First-principles data

InSc₄YN₆ [P3̄m1]
functional: r2SCAN
remark: without LO-TO splitting
maximum zone-center phonon frequency (no LO-TO splitting): 643 cm⁻¹

RuTi₂B₂ [P4/mbm]
functional: SevenNet-0 (machine-learned potential)
formation enthalpy: -0.84 eV/atom